First-principles data

## VCoSi(001) slab (Pnma), 13.5 Å slab
BLYP results
DOS within ~0.2 eV of EF: 0.942 states/eV per atom

## TaMoN (P4/nmm)
HSE12s results
DOS within ~0.2 eV of EF: 0.224 states/eV per atom

## Hf2IrCo2 (P4/mbm), (100) surface, 9.9 Å film
r²SCAN results
remark: doubtful
DOS within ~0.2 eV of EF: 0.675 states/eV per atom

## Co3PdNi2 (P3m1), (11-20) surface, 3.8 Å film
HSE06 results
remark: doubtful: the cells may be in different spin or electronic states, so their differences needn't come from the stated change
DOS within ~0.2 eV of EF: 0.241 states/eV per atom
spin polarization around the Fermi energy: -0.95 %

## Ti5NiGa4(110) slab (P4/mmm), 7.8 Å slab
r²SCAN results
remark: doubtful
DOS within ~0.2 eV of EF: 1.015 states/eV per atom

## Mg6Ir2Ag(10-10) slab (P-3m1), 7.9 Å slab
r2SCAN+rVV10 results
remark: doubtful
DOS within ~0.2 eV of EF: 0.404 states/eV per atom

## TaV3Ga2C2 (P3m1)
vdW-DF2 results
DOS within ~0.2 eV of EF: 0.589 states/eV per atom

## Pd2Au8Ag(001) slab (C2/m), 12.3 Å slab
SG4 results
DOS within ~0.2 eV of EF: 0.351 states/eV per atom

## SrPt2Ge(10-10) slab (P6_3/mmc), 3.8 Å slab
r2SCAN+SOC results
remark: doubtful
DOS within ~0.2 eV of EF: 0.604 states/eV per atom

## Y2Pd6B(0001) slab (R-3m), 13.9 Å slab
PBEsol results
DOS within ~0.2 eV of EF: 0.457 states/eV per atom

## FeB2, (10-10) surface slab, thickness ≈ 10 Å, Mn substituted for the outermost Fe
r2SCAN+SOC results
DOS within ~0.2 eV of EF: 0.280 states/eV per atom
largest local magnetic moment (spin contribution): 1.894 Bohr magnetons
maximum absolute m_orb over all atomic sites: 0.007 Bohr magnetons

## ZrV4Ru5(110) slab (P4/mmm), 8.4 Å slab
HSE06 results
DOS within ~0.2 eV of EF: 0.481 states/eV per atom

## ZrWO4(110) slab (I4_1/amd), 3.5 Å slab
MS0 results
DOS within ~0.2 eV of EF: 0.632 states/eV per atom

## TiRuRhIn (F-43m), (110) surface, 8.8 Å film
r2SCAN+SOC results
DOS within ~0.2 eV of EF: 0.533 states/eV per atom

## Cr3Si4 (I4/mmm)
r2SCAN+SOC results
DOS within ~0.2 eV of EF: 0.366 states/eV per atom

## ScAl2 (P6/mmm)
LDA results
DOS within ~0.2 eV of EF: 0.397 states/eV per atom
⟨vF⟩: 5.329 10⁵ m/s